Relaxed structures from a DFT study of Cr on Zn's site in ZnS (F-43m)

They can include metastable forms and reference structures, such as a clean host or a free molecule. Learned potentials proposed many of the starting structures, and made any amorphous part.

A periodic cell (CrS128Zn127, charge +1, net moment 3 μB), relaxed in HSE06:
256
Lattice="-10.8506 10.8506 10.8506 10.8506 -10.8506 10.8506 10.8506 10.8506 -10.8506" pbc="T T T"
Zn 8.137 8.137 -5.423
S 4.07 4.071 -4.068
S 14.923 4.066 -4.066
S 6.783 6.783 -4.073
S 12.206 6.785 -4.079
S 9.496 9.496 -4.077
S 6.785 12.206 -4.079
S 4.066 14.923 -4.066
Zn 5.449 2.726 -2.726
Zn 10.85 2.715 -2.715
Zn 16.27 2.709 -2.707
Zn 2.726 5.449 -2.726
Zn 8.145 5.431 -2.717
Zn 13.562 5.427 -2.716
Zn 5.431 8.145 -2.717
Zn 10.853 8.139 -2.716
Zn 2.715 10.85 -2.715
Zn 8.139 10.853 -2.716
Zn 5.426 13.562 -2.716
Zn 2.709 16.27 -2.707
S 4.092 1.366 -1.357
S 9.497 1.358 -1.356
S 14.911 1.358 -1.356
S 1.366 4.093 -1.357
S 6.79 4.076 -1.357
S 12.205 4.073 -1.36
S 4.076 6.79 -1.357
S 9.497 6.786 -1.36
S 1.358 9.497 -1.356
S 6.786 9.497 -1.36
S 4.073 12.205 -1.36
S 1.357 14.911 -1.356
S 1.294 20.404 -1.287
Zn 5.452 0.004 -0.001
Zn 10.85 -0.001 0.002
Zn 8.148 2.718 -0.001
Zn 13.554 2.718 0.001
Zn 2.795 2.796 -0.049
Zn 10.851 5.43 -0.002
Zn 0.004 5.453 -0.001
Zn 5.45 5.45 -0.006
Zn 2.718 8.148 -0.001
Zn 8.145 8.145 -0.003
Zn -0.001 10.85 0.002
Zn 5.43 10.851 -0.002
Zn 2.718 13.554 0.001
Cr -0.001 -0.001 0.114
S 1.409 1.409 1.296
S 4.081 -1.352 1.352
S 6.791 1.359 1.358
S 12.203 1.36 1.358
S 17.619 1.351 1.352
S -1.353 4.081 1.353
S 4.098 4.098 1.363
S 9.498 4.074 1.358
S 14.916 4.072 1.355
S 1.359 6.791 1.358
S 6.794 6.794 1.361
S 12.207 6.784 1.356
S 4.074 9.498 1.358
S 9.497 9.497 1.358
S 1.36 12.203 1.358
S 6.784 12.207 1.356
S 4.072 14.916 1.355
S 1.351 17.619 1.352
Zn 2.746 -0.012 2.72
Zn 8.147 -0.003 2.714
Zn 13.553 0.002 2.714
Zn 18.954 0.011 2.72
Zn -0.013 2.746 2.72
Zn 5.443 2.718 2.711
Zn 10.851 2.719 2.717
Zn 16.26 2.72 2.718
Zn 2.718 5.443 2.711
Zn 8.144 5.429 2.714
Zn 13.56 5.431 2.716
Zn -0.003 8.147 2.714
Zn 5.429 8.144 2.714
Zn 10.851 8.139 2.71
Zn 2.719 10.852 2.717
Zn 8.139 10.851 2.71
Zn 0.001 13.553 2.714
Zn 5.431 13.56 2.716
Zn 2.72 16.26 2.718
Zn 0.011 18.954 2.72
S 1.348 -1.35 4.042
S -1.35 1.348 4.042
S 9.493 -4.079 4.077
S 6.784 -1.358 4.068
S 12.203 -1.358 4.068
S 17.632 -1.364 4.058
S 4.068 1.363 4.058
S 9.497 1.356 4.068
S 14.916 1.356 4.068
S 1.363 4.068 4.058
S 6.787 4.072 4.071
S 12.207 4.077 4.077
S -1.358 6.784 4.068
S 4.072 6.787 4.071
S 9.499 6.785 4.076
S -4.079 9.493 4.077
S 1.356 9.497 4.068
S 6.785 9.499 4.076
S -1.358 12.203 4.068
S 4.077 12.207 4.077
S 1.356 14.916 4.068
S -1.364 17.632 4.058
Zn 5.427 -5.429 5.428
Zn 10.849 -5.433 5.435
Zn 2.713 -2.714 5.417
Zn 8.14 -2.716 5.428
Zn 13.56 -2.71 5.423
Zn -0.001 -0.001 5.425
Zn 5.427 -0.003 5.422
Zn 10.85 -0.001 5.425
Zn 16.273 0.002 5.422
Zn -2.714 2.713 5.417
Zn 2.712 2.712 5.428
Zn 8.14 2.708 5.423
Zn 13.56 2.714 5.428
Zn -5.429 5.427 5.428
Zn -0.003 5.427 5.422
Zn 5.423 5.423 5.422
Zn 10.85 5.431 5.435
Zn -2.716 8.14 5.428
Zn 2.708 8.14 5.423
Zn 8.131 8.132 5.422
Zn -5.433 10.849 5.435
Zn -0.001 10.85 5.426
Zn 5.431 10.85 5.435
Zn -2.71 13.56 5.423
Zn 2.714 13.56 5.428
Zn 0.002 16.273 5.422
S 9.499 -6.802 6.809
S 6.783 -4.074 6.784
S 12.202 -4.065 6.781
S 4.064 -1.357 6.771
S 9.492 -1.355 6.781
S 14.921 -1.356 6.776
S 1.353 1.354 6.773
S 6.778 1.355 6.776
S 12.208 1.354 6.781
S -1.357 4.064 6.771
S 4.066 4.067 6.777
S 9.497 4.063 6.781
S -4.074 6.783 6.784
S 1.355 6.778 6.776
S 6.779 6.779 6.782
S 12.201 6.8 6.809
S -6.802 9.499 6.809
S -1.355 9.492 6.781
S 4.063 9.497 6.781
S 9.495 9.495 6.788
S -4.065 12.203 6.781
S 1.354 12.208 6.781
S 6.8 12.201 6.809
S -1.357 14.922 6.776
Zn 10.89 -8.126 8.145
Zn 8.14 -5.421 8.144
Zn 5.423 -2.713 8.134
Zn 10.85 -2.704 8.138
Zn 2.71 -0.004 8.135
Zn 8.134 -0.001 8.136
Zn -0.004 2.71 8.135
Zn 5.418 2.704 8.134
Zn 10.849 2.703 8.138
Zn -2.713 5.423 8.134
Zn 2.704 5.419 8.134
Zn 8.123 5.4 8.124
Zn -5.421 8.141 8.144
Zn -0.001 8.134 8.136
Zn 5.4 8.123 8.125
Zn 10.809 8.124 8.144
Zn 2.703 10.849 8.138
Zn 8.124 10.809 8.145
Zn -8.126 10.89 8.145
Zn -2.704 10.85 8.138
S 6.797 -6.798 9.499
S 4.072 -4.074 9.491
S 9.492 -4.062 9.495
S 1.357 -1.358 9.491
S 6.776 -1.356 9.49
S -1.358 1.357 9.491
S 4.063 1.352 9.491
S 9.491 1.352 9.494
S -4.074 4.072 9.491
S 1.352 4.063 9.491
S 6.773 4.059 9.494
S -6.798 6.797 9.499
S -1.356 6.776 9.49
S 4.059 6.773 9.494
S 9.483 6.756 9.494
S -4.062 9.492 9.495
S 1.352 9.492 9.494
S 6.756 9.483 9.494
S 9.554 -9.556 9.564
Zn 2.713 -2.715 10.848
Zn -0.001 -0.001 10.847
Zn 5.419 -0.002 10.849
Zn -2.715 2.713 10.848
Zn 2.704 2.704 10.847
Zn 8.131 2.701 10.85
Zn -0.002 5.42 10.849
Zn 5.399 5.399 10.845
Zn 10.845 5.397 10.849
Zn 2.701 8.131 10.85
Zn 8.054 8.054 10.802
Zn 5.397 10.845 10.85
Zn 8.122 -8.123 10.891
Zn 5.426 -5.427 10.852
Zn 8.132 -2.705 10.851
Zn -5.427 5.426 10.852
Zn -8.123 8.122 10.891
Zn -2.705 8.132 10.851
S 9.44 9.44 12.145
S 6.777 -4.067 12.206
S 4.065 -1.358 12.207
S 9.489 -1.354 12.208
S 1.352 1.352 12.208
S 6.775 1.351 12.209
S -1.358 4.065 12.207
S 4.055 4.055 12.212
S 9.49 4.058 12.208
S -4.067 6.777 12.206
S 1.351 6.775 12.209
S 6.751 6.751 12.214
S -1.354 9.489 12.208
S 4.058 9.49 12.208
Zn 8.129 -5.411 13.569
Zn 5.419 -2.711 13.566
Zn 2.71 -0.002 13.561
Zn 8.13 -0.002 13.568
Zn -0.002 2.71 13.561
Zn 5.42 2.705 13.565
Zn -2.711 5.419 13.566
Zn 2.705 5.42 13.565
Zn 8.131 5.407 13.561
Zn -5.411 8.129 13.569
Zn -0.002 8.13 13.568
Zn 5.407 8.131 13.561
S 6.78 -6.781 14.916
S 4.063 -4.065 14.929
S 1.355 -1.357 14.924
S -1.357 1.355 14.924
S 4.064 1.35 14.926
S -4.065 4.063 14.929
S 1.35 4.064 14.926
S 6.777 4.062 14.922
S -6.781 6.78 14.916
S 4.062 6.777 14.922
Zn 2.707 -2.709 16.282
Zn -0.001 -0.001 16.268
Zn -2.709 2.707 16.282
Zn 2.717 2.718 16.273
Zn 5.426 5.426 16.273
S 1.354 1.354 17.638

A periodic cell (CrS128Zn127, net moment 4 μB), relaxed in HSE06:
256
Lattice="-10.8506 10.8506 10.8506 10.8506 -10.8506 10.8506 10.8506 10.8506 -10.8506" pbc="T T T"
Zn 5.424 5.424 -5.425
Zn 8.137 8.137 -5.435
S 4.07 4.071 -4.064
S 9.496 4.071 -4.072
S 14.913 4.073 -4.071
S 6.783 6.784 -4.074
S 12.205 6.789 -4.083
S 4.07 9.496 -4.072
S 9.497 9.497 -4.086
S 6.789 12.205 -4.083
S 4.073 14.914 -4.071
Zn 5.438 2.718 -2.716
Zn 10.85 2.716 -2.713
Zn 16.266 2.719 -2.711
Zn 2.717 5.438 -2.716
Zn 8.143 5.431 -2.718
Zn 13.557 5.434 -2.719
Zn 5.431 8.144 -2.718
Zn 10.85 8.143 -2.723
Zn 2.716 10.851 -2.713
Zn 8.143 10.851 -2.723
Zn 5.434 13.557 -2.719
Zn 2.718 16.266 -2.711
S 4.088 1.362 -1.357
S 9.496 1.359 -1.355
S 14.912 1.36 -1.356
S 1.362 4.088 -1.357
S 6.79 4.077 -1.358
S 12.204 4.077 -1.359
S 4.077 6.791 -1.358
S 9.498 6.789 -1.361
S 1.359 9.496 -1.355
S 6.789 9.498 -1.361
S 4.076 12.205 -1.359
S 1.36 14.912 -1.356
Cr 0 0 0
Zn 5.437 0 0
Zn 10.85 0 0
Zn 16.264 0 0
Zn 8.143 2.719 0.001
Zn 13.558 2.719 -0.001
Zn 2.767 2.767 -0.021
Zn 0 5.437 0
Zn 5.448 5.448 -0.004
Zn 10.85 5.433 0
Zn 2.719 8.143 0.001
Zn 8.148 8.148 -0.002
Zn 0 10.851 0
Zn 5.433 10.851 0
Zn 2.719 13.558 -0.001
Zn 0 16.264 0
S 1.42 1.42 1.325
S 6.789 1.36 1.356
S 12.205 1.359 1.355
S 17.613 1.362 1.358
S 4.1 4.101 1.359
S 9.496 4.077 1.359
S 14.91 4.077 1.358
S 1.36 6.789 1.356
S 6.796 6.797 1.361
S 12.203 6.789 1.361
S 4.076 9.497 1.359
S 9.498 9.499 1.362
S 1.359 12.205 1.355
S 6.789 12.203 1.361
S 4.077 14.911 1.358
S 1.362 17.613 1.358
Zn 5.438 -2.718 2.716
Zn 2.724 0.013 2.688
Zn 8.142 0 2.711
Zn 13.559 0 2.711
Zn 18.977 -0.013 2.688
Zn 0.012 2.724 2.688
Zn 5.434 2.719 2.711
Zn 10.85 2.716 2.713
Zn 16.263 2.718 2.716
Zn -2.718 5.438 2.716
Zn 2.718 5.435 2.711
Zn 8.144 5.434 2.72
Zn 13.557 5.431 2.718
Zn -0.001 8.142 2.711
Zn 5.434 8.144 2.72
Zn 10.85 8.143 2.724
Zn 2.716 10.851 2.713
Zn 8.143 10.851 2.724
Zn 0 13.559 2.711
Zn 5.431 13.558 2.718
Zn 2.717 16.263 2.716
Zn -0.013 18.977 2.688
S 1.351 -1.351 4.031
S -1.352 1.351 4.031
S 9.496 -4.071 4.073
S 14.913 -4.073 4.071
S 6.787 -1.356 4.069
S 12.205 -1.356 4.068
S 17.627 -1.36 4.061
S 4.074 1.36 4.061
S 9.496 1.356 4.068
S 14.913 1.356 4.069
S 1.359 4.074 4.061
S 6.787 4.073 4.071
S 12.205 4.071 4.073
S -1.356 6.788 4.069
S 4.073 6.788 4.071
S 9.496 6.789 4.083
S -4.071 9.496 4.073
S 1.356 9.496 4.068
S 6.789 9.496 4.083
S -1.357 12.205 4.068
S 4.07 12.205 4.073
S 1.355 14.914 4.069
S -1.36 17.627 4.061
Zn 5.424 -5.424 5.425
Zn 10.85 -5.425 5.432
Zn 2.704 -2.705 5.402
Zn 8.14 -2.712 5.427
Zn 13.562 -2.71 5.424
Zn 0 0 5.4
Zn 5.425 0.001 5.419
Zn 10.85 0 5.425
Zn 16.276 -0.001 5.419
Zn -2.705 2.705 5.402
Zn 2.713 2.713 5.415
Zn 8.139 2.71 5.424
Zn 13.56 2.712 5.427
Zn -5.424 5.424 5.425
Zn 0 5.425 5.419
Zn 5.426 5.426 5.425
Zn 10.851 5.425 5.432
Zn -2.712 8.141 5.427
Zn 2.71 8.139 5.424
Zn 8.146 8.146 5.449
Zn -5.426 10.85 5.432
Zn 0 10.851 5.425
Zn 5.425 10.851 5.432
Zn -2.71 13.562 5.424
Zn 2.711 13.561 5.427
Zn -0.001 16.276 5.419
S 9.49 -6.776 6.79
S 6.777 -4.063 6.779
S 12.206 -4.063 6.782
S 4.061 -1.354 6.768
S 9.494 -1.354 6.783
S 1.353 1.353 6.765
S 6.78 1.355 6.778
S 12.207 1.354 6.783
S -1.355 4.061 6.768
S 4.067 4.067 6.777
S 9.495 4.063 6.782
S -4.063 6.777 6.78
S 1.354 6.78 6.778
S 6.78 6.78 6.786
S 12.21 6.776 6.79
S -6.777 9.491 6.79
S -1.355 9.494 6.783
S 4.063 9.495 6.782
S 9.499 9.499 6.82
S -4.063 12.206 6.782
S 1.354 12.207 6.783
S 6.776 12.211 6.79
Zn 8.132 -5.416 8.14
Zn 5.416 -2.706 8.131
Zn 10.851 -2.708 8.14
Zn 2.707 0 8.127
Zn 8.134 0 8.138
Zn 0 2.707 8.127
Zn 5.419 2.707 8.133
Zn 10.85 2.708 8.14
Zn -2.707 5.417 8.131
Zn 2.707 5.419 8.133
Zn 8.133 5.413 8.135
Zn -5.416 8.132 8.14
Zn 0 8.135 8.138
Zn 5.412 8.133 8.135
Zn -2.709 10.851 8.14
Zn 2.708 10.85 8.14
Zn 10.838 -8.127 8.163
Zn 10.863 8.127 8.163
Zn -8.127 10.838 8.163
Zn 8.126 10.863 8.163
S 9.43 -9.43 9.526
S 6.75 -6.75 9.491
S 4.054 -4.054 9.49
S 9.49 -4.062 9.495
S 1.352 -1.352 9.488
S 6.774 -1.354 9.492
S -1.352 1.352 9.488
S 4.061 1.352 9.49
S 9.491 1.354 9.496
S -4.054 4.054 9.49
S 1.352 4.062 9.49
S 6.773 4.06 9.492
S -6.75 6.75 9.491
S -1.354 6.774 9.492
S 4.06 6.774 9.493
S 9.488 6.763 9.493
S -9.43 9.43 9.526
S -4.062 9.491 9.495
S 1.354 9.491 9.496
S 6.762 9.488 9.493
Zn 8.131 -2.708 10.85
Zn 2.703 2.703 10.849
Zn 5.402 5.402 10.847
Zn -2.708 8.131 10.85
Zn 8.083 8.084 10.83
Zn 8.083 -8.084 10.872
Zn 5.402 -5.402 10.855
Zn 2.702 -2.703 10.853
Zn 0 0 10.851
Zn 5.417 0 10.851
Zn -2.703 2.703 10.853
Zn 8.131 2.708 10.852
Zn -5.403 5.402 10.855
Zn 0 5.418 10.851
Zn -8.084 8.084 10.872
Zn 2.707 8.131 10.852
S 9.488 -6.763 12.208
S 6.773 -4.06 12.209
S 4.061 -1.352 12.212
S 9.491 -1.354 12.206
S 1.352 1.352 12.213
S 6.774 1.354 12.21
S -1.353 4.062 12.212
S 4.054 4.054 12.212
S 9.49 4.062 12.207
S 6.75 6.75 12.21
S -4.06 6.774 12.209
S 1.354 6.774 12.21
S 9.43 9.43 12.176
S -6.763 9.488 12.208
S -1.355 9.491 12.206
S 4.061 9.491 12.207
Zn 5.419 -2.707 13.568
Zn 2.707 0 13.574
Zn 8.134 0 13.564
Zn 0 2.707 13.574
Zn 5.416 2.706 13.57
Zn -2.707 5.42 13.568
Zn 2.706 5.417 13.57
Zn 8.132 5.416 13.562
Zn 0 8.135 13.564
Zn 5.416 8.132 13.562
S 6.78 -6.78 14.915
S 4.067 -4.067 14.925
S 1.353 -1.353 14.936
S -1.354 1.353 14.936
S 4.061 1.354 14.934
S -4.067 4.067 14.925
S 1.354 4.062 14.934
S 6.777 4.063 14.922
S -6.78 6.78 14.915
Zn 2.713 -2.713 16.286
Zn 0 0 16.302
Zn -2.714 2.713 16.286
Zn 2.704 2.705 16.299
S 1.351 1.351 17.67

A periodic cell (CrS128Zn127, charge -1, net moment 5 μB), relaxed in HSE06:
256
Lattice="-10.8506 10.8506 10.8506 10.8506 -10.8506 10.8506 10.8506 10.8506 -10.8506" pbc="T T T"
S 9.438 9.438 -9.438
Zn 10.828 8.142 -8.142
Zn 8.142 10.829 -8.143
S 9.491 6.762 -6.762
S 6.762 9.492 -6.762
Zn 5.423 5.423 -5.423
Zn 10.849 5.418 -5.419
Zn 8.135 8.135 -5.431
Zn 5.418 10.849 -5.419
S 4.068 4.069 -4.069
S 9.495 4.061 -4.061
S 14.916 4.071 -4.071
S 6.779 6.779 -4.065
S 12.208 6.781 -4.068
S 4.061 9.495 -4.062
S 9.494 9.494 -4.073
S 6.781 12.208 -4.068
S 4.071 14.916 -4.071
Zn 5.417 2.707 -2.707
Zn 10.851 2.708 -2.708
Zn 16.281 2.715 -2.716
Zn 2.706 5.417 -2.707
Zn 8.137 5.424 -2.712
Zn 13.563 5.427 -2.714
Zn 5.423 8.137 -2.712
Zn 10.849 8.14 -2.719
Zn 8.139 10.849 -2.719
Zn 2.708 10.851 -2.708
Zn 5.426 13.563 -2.714
Zn 2.715 16.281 -2.716
S 4.066 1.358 -1.359
S 9.492 1.354 -1.354
S 14.923 1.356 -1.356
S 1.358 4.066 -1.359
S 6.782 4.069 -1.358
S 12.208 4.068 -1.355
S 4.069 6.782 -1.357
S 9.496 6.782 -1.358
S 1.354 9.492 -1.354
S 6.782 9.496 -1.358
S 4.068 12.208 -1.355
S 1.356 14.923 -1.356
Zn 5.407 0 0
Zn 10.85 0 0
Zn 16.294 0 0
Zn 2.707 2.708 0.022
Zn 8.131 2.711 0.001
Zn 13.569 2.711 -0.001
Zn -0.001 5.407 0
Zn 5.431 5.432 0.001
Zn 10.85 5.425 0
Zn 2.711 8.131 0.001
Zn 8.142 8.142 -0.001
Zn 0 10.85 0
Zn 5.425 10.85 0
Zn 2.711 13.57 -0.001
Zn 0 16.294 0
S 4.066 -1.359 1.358
S 9.492 -1.354 1.354
S 14.923 -1.356 1.356
S 1.412 1.412 1.413
S 6.777 1.356 1.356
S 12.209 1.354 1.354
S 17.635 1.359 1.359
S -1.359 4.066 1.359
S 4.088 4.088 1.359
S 9.493 4.068 1.355
S 14.918 4.069 1.358
S 1.356 6.777 1.356
S 6.789 6.789 1.355
S 12.205 6.782 1.358
S -1.355 9.492 1.354
S 4.068 9.493 1.355
S 9.496 9.496 1.358
S 1.354 12.209 1.354
S 6.782 12.205 1.358
S -1.357 14.924 1.356
S 4.069 14.919 1.357
S 1.358 17.635 1.359
Zn 5.417 -2.707 2.707
Zn 10.851 -2.708 2.708
Zn 16.281 -2.716 2.715
Zn 2.708 0.022 2.708
Zn 8.131 0.001 2.711
Zn 13.569 -0.001 2.711
Zn 0.021 2.708 2.708
Zn 5.419 2.715 2.715
Zn 10.849 2.708 2.708
Zn 16.284 2.707 2.707
Zn -2.707 5.417 2.707
Zn 2.715 5.42 2.715
Zn 8.138 5.427 2.713
Zn 13.564 5.424 2.712
Zn 0.001 8.131 2.711
Zn 5.426 8.138 2.714
Zn 10.851 8.139 2.719
Zn 2.708 10.849 2.708
Zn -2.708 10.852 2.708
Zn 8.139 10.852 2.719
Zn -0.002 13.57 2.711
Zn 5.423 13.564 2.712
Zn -2.716 16.281 2.715
Zn 2.707 16.284 2.707
S 4.068 -4.069 4.069
S 9.495 -4.062 4.061
S 14.916 -4.071 4.071
S 1.358 -1.359 4.066
S 6.782 -1.358 4.07
S 12.208 -1.355 4.068
S -1.359 1.359 4.066
S 4.088 1.358 4.088
S 9.493 1.355 4.068
S 14.919 1.357 4.07
S -4.069 4.068 4.069
S 1.358 4.088 4.088
S 6.785 4.071 4.071
S 12.206 4.061 4.061
S -1.358 6.782 4.07
S 4.071 6.785 4.071
S 9.493 6.781 4.068
S -4.062 9.495 4.062
S 1.354 9.493 4.068
S 6.781 9.493 4.068
S -1.355 12.208 4.068
S 4.061 12.206 4.061
S -4.072 14.916 4.071
S 1.357 14.919 4.07
Zn 5.423 -5.423 5.423
Zn 10.849 -5.419 5.419
Zn 2.707 -2.707 5.417
Zn 8.137 -2.712 5.424
Zn 13.563 -2.714 5.427
Zn 0 0 5.407
Zn 5.431 0.001 5.432
Zn 10.85 0 5.425
Zn -2.707 2.707 5.417
Zn 2.715 2.715 5.42
Zn 8.138 2.713 5.427
Zn 13.564 2.712 5.424
Zn -5.423 5.423 5.423
Zn 0.001 5.432 5.432
Zn 5.427 5.427 5.428
Zn 10.851 5.418 5.419
Zn -2.713 8.137 5.424
Zn 2.713 8.138 5.427
Zn 8.143 8.144 5.433
Zn -5.419 10.849 5.419
Zn 0 10.85 5.425
Zn 5.418 10.852 5.419
Zn -2.714 13.563 5.427
Zn 2.712 13.564 5.424
S 9.492 -6.762 6.762
S 6.779 -4.065 6.779
S 12.208 -4.068 6.781
S 4.069 -1.358 6.782
S 9.496 -1.358 6.783
S 1.356 1.356 6.778
S 6.789 1.355 6.789
S 12.205 1.357 6.783
S -1.358 4.069 6.782
S 4.071 4.071 6.785
S 9.493 4.068 6.781
S -4.066 6.779 6.779
S 1.355 6.789 6.789
S 6.782 6.782 6.782
S 12.209 6.762 6.762
S -6.762 9.492 6.762
S -1.358 9.496 6.783
S 4.068 9.493 6.781
S 9.492 9.492 6.784
S -4.069 12.208 6.781
S 1.357 12.205 6.783
S 6.762 12.209 6.762
Zn 10.828 -8.143 8.142
Zn 8.135 -5.431 8.135
Zn 5.423 -2.712 8.137
Zn 10.849 -2.719 8.14
Zn 2.711 0.001 8.132
Zn 8.142 -0.001 8.143
Zn 0.001 2.711 8.131
Zn 5.426 2.713 8.138
Zn 10.851 2.719 8.14
Zn -2.713 5.424 8.137
Zn 2.713 5.427 8.138
Zn 8.143 5.433 8.144
Zn -5.431 8.135 8.135
Zn -0.001 8.143 8.143
Zn 5.433 8.144 8.144
Zn 10.873 8.142 8.143
Zn -8.143 10.828 8.143
Zn -2.72 10.849 8.14
Zn 2.719 10.852 8.14
Zn 8.143 10.872 8.143
S 9.437 -9.437 9.437
S -9.439 9.438 9.439
S 6.761 -6.762 9.492
S 4.061 -4.062 9.495
S 9.494 -4.073 9.494
S 1.354 -1.354 9.492
S 6.782 -1.358 9.496
S -1.355 1.354 9.492
S 4.068 1.355 9.493
S 9.496 1.358 9.496
S -4.062 4.061 9.495
S 1.354 4.068 9.493
S 6.781 4.068 9.493
S -6.762 6.762 9.492
S -1.358 6.783 9.496
S 4.068 6.781 9.493
S 9.492 6.784 9.492
S -4.073 9.494 9.494
S 1.358 9.496 9.496
S 6.784 9.492 9.492
Cr 10.848 -10.85 10.849
Zn 8.142 -8.142 10.828
Zn 5.418 -5.419 10.85
Zn 8.139 -2.719 10.849
Zn 2.708 2.708 10.85
Zn -5.419 5.418 10.849
Zn -8.143 8.142 10.828
Zn -2.719 8.139 10.849
Zn 2.708 -2.708 10.852
Zn 0 0 10.851
Zn 5.425 0 10.851
Zn -2.708 2.708 10.852
Zn 8.139 2.719 10.852
Zn 0 5.425 10.851
Zn 5.418 5.419 10.852
Zn 2.719 8.14 10.852
Zn 8.143 8.143 10.873
S 6.781 -4.068 12.208
S 4.068 -1.355 12.208
S 1.354 1.354 12.209
S 6.782 1.357 12.205
S -1.355 4.068 12.208
S 4.061 4.061 12.206
S -4.069 6.781 12.208
S 1.357 6.783 12.205
S 6.762 6.762 12.209
Zn 5.427 -2.714 13.563
Zn 2.711 -0.001 13.57
Zn -0.002 2.711 13.57
Zn 5.423 2.712 13.564
Zn -2.714 5.427 13.563
Zn 2.712 5.424 13.564
S 4.071 -4.071 14.916
S 1.356 -1.356 14.924
S -1.357 1.356 14.924
S 4.069 1.357 14.919
S -4.072 4.071 14.916
S 1.357 4.07 14.919
Zn 2.715 -2.716 16.281
Zn 0 0 16.294
Zn -2.716 2.715 16.281
Zn 2.706 2.707 16.284
S 1.358 1.358 17.635
